DFT results

crystal; symmetry; case; functional; average volume per atom [Å³ per atom]
In3NPAs; P3m1; at 2 GPa; SevenNet-0 (machine-learned potential); 22.9